When an unsupported 6-cation-layer slab model of the brookite TiO2 (001) surface (indexing cell 9.2 Å × 5.4 Å × 5.1 Å, H2O uptake of 1 per 50 Å² per side) is calculated with LDA on r2SCAN+rVV10 geometries (remark: not checked against measurements; sensitive to the arrangement of H), the absolute vacuum-level difference between the two surfaces is 0.00 eV.
When HMe-amd adsorbed on Co/Si-terminated CoSi(100) (HMe-amd: N,N'-dimethylacetamidine) is calculated with rev-vdW-DF2 (remark: this method missed its lab check), the adsorption energy, with more negative values meaning stronger binding is -1.91 eV and the formation energy taking CH4(g), NH3(g) and H2(g) as reference states is 2.64 eV.
We ran LDA on In-doped wurtzite AlN with In on 8.33% of cation sites ((0001)-oriented film at -1% biaxial strain, single Al44In4N48 special quasirandom structure, monodomain) (remark: not checked against measurements) and found that its stiffness matrix element C11 is 393 GPa, its stiffness matrix element C12 is 155 GPa, its stiffness matrix element C13 is 113 GPa, its stiffness matrix element C33 is 391 GPa and its stiffness matrix element C44 is 103 GPa.
We ran transition-state theory on HSE06-D3(BJ)//r2SCAN+rVV10 on the reaction O-[C4H12NSi]* + Ti(NMe2)4 → O-Ti(NMe2)3* + [C4H12NSi]NMe2 (Ti(NMe2)4 = tetrakis(dimethylamido)titanium) at a full inhibitor layer of bis(dimethylamino)dimethylsilane (bound by SiMe2(NMe2)2 + H* → SiC4H12N* + C2H7N; 2.1 per nm²), less one molecule per cell, on a-SiO2 with an OH site density of 4.1 sites/nm² (cell footprint 1.45 nm², gas pressure set to 10 Pa) (remark: not checked against measurements; a higher saddle may lie on the way; an unconfirmed saddle; one patch of a glass that a learned potential made; the reference layer relaxed to a lower form; the slab has a lower form; with estimated vibrations) and found that its log10 of the forward rate constant from the adsorbed state (s⁻¹) at 250 °C is -4.4.
When a surface Ga atom (bonded to 5 O; 2.7 Å below the adsorbate-free surface's top heavy atom) beside intact adsorbed AlCl3 on InGaZnO4 (amorphous, 6.9 surface OH per nm²) (surface coverage 0.86 nm⁻²) is calculated with r2SCAN+rVV10 (remark: one small patch, and a learned potential made the glass; the surface is metastable, as it has a lower form; a bond of the surface opens), the d_min(Ga–O) is 1.86 angstrom and the longest Ga–O bond length is 2.27 angstrom.
When HCOOH(ads) → COOH(ads) + H(ads) on Rh(111) at a CH2CHCH2 precoverage of 3.0 nm⁻² (slab area 1.01 × 10⁻¹⁴ cm² per cell) is calculated with optB88-vdW//rev-vdW-DF2 (remark: the same calculation in rev-vdW-DF2 missed its lab check on clean surfaces' barriers; the clean surface's value is doubtful), the ΔEa,app (covered − clean), with gas-phase reference states is 0.00 eV.
We ran HISS on a calcium substitutional on gallium (CaGa) in gallium nitride (μ_tot(q = 0) = 1 μB, μ_tot(q = -1) = 0 μB) (remark: such values missed their lab check) and found that its vertical emission energy for recombination of a conduction band electron with the defect in charge state 0 is 2.45 eV, its vertical excitation energy from the defect level to the CBM, initial charge state -1 is 3.90 eV, its vertical luminescence energy for valence-band hole capture, initial defect charge -1 is 0.16 eV and its vertical optical transition energy for hole ionization at q = 0 is 1.61 eV.
When Pt migration by the vacancy mechanism in HfN (Fm-3m) (on N's site, paired with a vacancy of N) is calculated with r2SCAN, the Bader charge of Pt in the lowest-energy configuration is -1.93 e, the Pt magnetic moment in the lowest-energy configuration is 0.0 μB, the relaxation volume in the lowest-energy state is 16.9 Å3 and the d_min(Pt-Hf) in the lowest-energy configuration is 2.47 angstrom.
We ran r2SCAN on La/Ta co-substituted Pca2₁ Hf0.5Zr0.5O2 (La on 6.25% of cation sites, Ta on 6.25% of cation sites) (relaxed lattice parameters and positions (zero stress), one Hf14Zr14La2Ta2O64 SQS, no configurational averaging) (remark: not checked against measurements) and found that its ε∞ (mean) is 4.91.
When the reaction Ir(EtCp)(chd)* → Ir(cyclo[C(CHCH3)CHCHCHCH])(chd)* + H* on Ir(111) precovered with 5.0 O per nm² (1.61 nm² cell, chd: 1,3-cyclohexadiene) is calculated with harmonic transition-state theory on rev-vdW-DF2 (remark: this method missed its lab check on clean surfaces' barriers; any barrier to entering the layer is left out; may be too fast, as any rise to the separated fragments isn't counted), the log₁₀ of the reaction probability per gas-surface collision at 300 °C, without blocking by the layer is 0.0.
When a Ga atom (bonded to 5 O; 3.72 Å from the defect) at interstitial H (charge +1; as a hydroxyl; nearest metals Ga at 2.4 Å, Ga at 2.4 Å, Ga at 2.9 Å, Ga at 3.1 Å and Ga at 3.7 Å) in amorphous Ga-Zn oxide (Ga:Zn = 1:1) is calculated with r2SCAN (remark: such values missed their lab check; a learned potential made the glass), the ⁷¹Ga C_Q is -9.7 MHz and the asymmetry ηQ of the quadrupole coupling tensor is 0.72.
We ran HSE06 on near-interface oxygen vacancy in a-HfO2/a-In2O3 (1.0 Å into the amorphous HfO2 from interface 1, total charge +1, reaction: H in the O vacancy → the vacancy + H on a nearby anion) (remark: one path at one site in one model; not checked against measurements) and found that its forward reaction barrier is 1.59 eV, its reverse activation energy is 1.71 eV and its total-energy change from initial to final state is -0.13 eV.
We ran r2SCAN with HSE06 band edges on a tantalum substitutional on germanium (TaGe) in argutite (germanium dioxide) (at the chemical-potential limit giving the lowest formation energy, Δμ(Ta) = -4 eV, Δμ(Ge) = 0 eV (elemental references)) (remark: not checked against measurements) and found that its defect formation energy of the +1 charge state for EF at the valence band edge is -1.87 eV and its E_form (EF at midgap) is 0.01 eV.
We ran r2SCAN on H impurity at the coincidence interface of (111)-oriented Cu and (0001)-oriented Ru (one impurity atom per 0.72 nm², near-coincidence match of 13:12 surface cells, in-plane rotation 16.1°, misfit accommodated by straining the ruthenium -2.7% and -2.7%) (remark: this method missed its lab check; an idealized interface, with no sites tried inside the Ru; the conductor would break within itself first) and found that its Rice-Wang change in work of separation per solute atom, solute on the Ru fracture surface (negative if embrittling) is -0.69 eV and its ΔW_sep (solute on the Ru fracture surface) is -0.15 J m⁻².
When the Al(001)/P4mm-PbZr0.5Ti0.5O3(001)/Al(001) junction in short circuit (17 cation planes thick, ending in PbO, ordered alloy, fcc Al strained to fit the film, abrupt single-domain model) is calculated with TASK on r2SCAN+rVV10 geometries (remark: not checked against measurements; an electrode reconstructed), the internal electric field along the film normal (positive along the polarization) is -2.6 MV/cm.
We ran RPBE on r2SCAN+rVV10 geometries on Pd single atom on defective free-standing 1H-WSe2 monolayer with a seven-atom vacancy (1 W + its 6 Se neighbours) (remark: the same calculation in r2SCAN+rVV10 missed its lab check; the empty opening is metastable) and found that its E_sheet + E_free atom − E_sheet+atom at the most stable site is 4.18 eV, its transition-state energy for penetration relative to the free atom is -4.06 eV, its energy at the global minimum site vs. adatom on the pristine sheet is -3.02 eV and its transition-state energy for passing through the sheet, relative to an adatom on the pristine sheet is -2.90 eV.
When the gas-phase reaction Ge(vinyl)Cl3 → GeHCl3 + C2H2 is calculated with transition-state theory on ωB97M(2)//PBE0-D3(BJ) (remark: not checked against measurements), the log10[k∞(200 °C)/s⁻¹] is -32.2, the log10[k∞(300 °C)/s⁻¹] is -24.2 and the log10[k∞(400 °C)/s⁻¹] is -18.6.
When an isolated pair of neutral S and Ru atoms (lowest electronic state found, head-on collision, by centre-of-mass energy) is calculated with scalar-relativistic MP2 (remark: not checked against measurements), the turning-point distance for a collision energy of 3000 eV is 0.3723 angstrom.
We ran PBEsol on HSE06 geometries on a silicon–germanium divacancy (VSi–VGe) in zincblende SiGe (an ordered alloy, charge -2, spin 1, about Cs symmetry, nucleus: Si with 3 Ge at 2.41 to 2.51 Å, 4.33 Å from the atom with the most spin, mean of 2 alike) (remark: not a gapped ground state in this method) and found that its site spin magnetisation (Voronoi-cell integration) is 0.049 electrons.
When an In atom (neighbours O at 2.05, 2.07, 2.21 and 2.46 Å; nearest metal Ga at 3.00 Å; 3.46 Å from the defect) with the most spin in its sphere at an O vacancy holding one H (charge 0; as H on metal; the missing O was bonded to 1 In and 2 Ga; nearest metals Ga at 1.9 Å, Ga at 1.9 Å, Zn at 3.0 Å, Ga at 3.1 Å and Ga at 3.2 Å) in amorphous 1:2:1 indium-gallium-zinc oxide is calculated with LAK on r2SCAN geometries (remark: not checked against measurements; a learned potential made the glass; the isotropic part lacks core polarization; this form is never the stable one in HSE06), the ¹¹⁵In isotropic hyperfine coupling constant is 5445 MHz, the principal ¹¹⁵In hyperfine coupling constant of least magnitude is 5351 MHz, the ¹¹⁵In hyperfine interaction along the principal axis of second-strongest coupling is 5358 MHz and the strongest principal hyperfine coupling to the indium-115 nucleus is 5627 MHz.
When the Au adatom on free-standing monolayer GeS (puckered) is calculated with rev-vdW-DF2 (remark: not checked against measurements), the E^f[D^0] with fcc Au as the Au reservoir is 1.71 eV.
We ran PBEsol on interstitial O at the asymmetric 35.4° grain boundary (1 -4 1)/(-11 -4 5) (Σ27) in bcc Mo (site ranked 36 of 87 from the most stable by a learned potential, 0.79 solute atoms per nm²) (remark: not checked against measurements) and found that its energy change on moving the solute from its most stable site in bulk Mo to this site (negative if bound) is -1.40 eV.
We ran r2SCAN on an O atom (bonded to 3 In and 1 Zn; 2.93 Å from the defect) at an O vacancy (charge 0; the missing O was bonded to 2 In and 2 Zn; nearest metals Zn at 1.6 Å, In at 2.0 Å, Zn at 2.1 Å, In at 2.3 Å and Zn at 3.4 Å) in amorphous ternary oxide containing indium and zinc in a mole ratio of 1 to 1 (remark: not checked against measurements; a learned potential made the glass; it may ionize in a larger cell; with the core hole its sign may differ) and found that its initial-state ΔBE(O 1s) vs. the O mean in the defect-free film is 0.37 eV and its defect-induced initial-state shift in the O 1s binding energy of the same atom is 0.16 eV.
We ran scalar-relativistic r2SCAN on an isolated pair of neutral Zr and Rh atoms (lowest electronic state found, positive if the Rh end is positive) and found that its electric dipole moment at an internuclear distance of 1.3 Å is -1.35 D, its electric dipole moment at an internuclear distance of 1.4 Å is -1.44 D, its electric dipole moment at an internuclear distance of 1.5 Å is -1.59 D, its electric dipole moment at an internuclear distance of 1.6 Å is -1.69 D, its electric dipole moment at an internuclear distance of 1.8 Å is -1.84 D and its electric dipole moment at an internuclear distance of 2 Å is -1.90 D.
When the gas-phase reaction AlCl2(O2CH) → AlHCl2 + CO2 is calculated with ωB97M-V//PBE0-D3(BJ) (remark: not checked against measurements), the single-step enthalpy barrier at 298 K is 189.0 kJ mol⁻¹, the Gibbs activation energy of the one-step reaction at 298 K and 1 bar is 186 kJ mol⁻¹, the Gibbs activation energy of the one-step reaction at 500 K and 1 bar is 185 kJ mol⁻¹ and the Gibbs activation energy of the one-step reaction at 700 K and 1 bar is 184 kJ mol⁻¹.
We ran r2SCAN+rVV10 on S/RuAl(110) with 4.0 S atoms nm⁻² adsorbed on the originally clean surface (periodic surface cell, 1.00 nm² in area) (remark: r2SCAN+rVV10's magnetism here may be an artefact) and found that its broken backbonds per supercell is 0.0.
We ran ωB97M-V without VV10//ωB97X-D3(BJ) on gaseous WO2I (name: iododioxotungsten) and found that its net dipole moment is 2.84 D.
We ran ωB97X-D3(BJ) on gaseous Ir(SiH3)(CO)4⁻ (doublet, anion of: tetracarbonyl(silyl)iridium) and found that its lowest CO ligand spin population (Hirshfeld) is 0.04 and its Hirshfeld spin pop. per CO ligand (max) is 0.62.
We ran r2SCAN + defect scattering theory on an aluminum self-interstitial (Al_i) in tantalum trialuminide (I4/mmm, tetragonal) (tetragonal D0_22-ordered, space group I4/mmm (No. 139)) (remark: not checked against measurements; only the initial slope, as a whole at.% may add far less; may not be converged with the cell's size; a host atom left its site as it relaxed; spin-orbit coupling would change it) and found that its direction-averaged residual resistivity per atomic percent in the dilute limit is 44.5 μΩ cm per at.%, its a-axis residual resistivity per atomic percent in the dilute limit is 35.3 μΩ cm per at.% and its residual resistivity increase per at.% of defects along [001], dilute limit is 62.9 μΩ cm per at.%.
When an In atom (bonded to 3 Ru of the surface) of reacted InCl3 (split into In (on Ru) and 3 × Cl (on Ru)) on Ru(0001), with a quarter layer of O in hcp hollows (2×2) (coverage 0.99 per nm²) is calculated with PBEsol ΔSCF on r2SCAN+rVV10 geometries (remark: not checked against measurements; other products may be lower), the ΔBE(In 3d5/2) vs. In bonded to 3 Cl in gas-phase InCl3, after adding the work function Φ of the adsorbate-free surface is -3.94 eV.
We ran LDA on perovskite SrTiO3 with 2 Ti replaced by Zr in a supercell of 8 formula units (one quasi-random cell, stress-free, space group Cmc21, pseudocubic axes a ≤ b ≤ c) (remark: the same calculation in r2SCAN+rVV10 missed its lab check; the cell is polar, so this may be a frozen ferroelectric's response; its symmetry isn't settled; omits the quantum motion that keeps real SrTiO3 non-polar) and found that its soft-mode frequency along the a axis is 8 1/cm, its polar soft-mode frequency ωSM along b is 8 1/cm, its c-axis soft-mode frequency is 129 1/cm, its relative contribution of the soft mode to the lattice dielectric constant along a is 0.98, its b-axis soft-mode contribution normalized to the b-axis ionic dielectric constant is 0.98 and its proportion of the ionic dielectric response along c arising from the soft phonon is 0.18.
When the gas-phase reaction BCl3 + H2S → BCl2(SH) + HCl is calculated with ωB97M(2)//PBE0-D3(BJ) (remark: not checked against measurements), the heat of reaction at 298 K (ΔH, negative if exothermic) is 6.6 kJ mol⁻¹.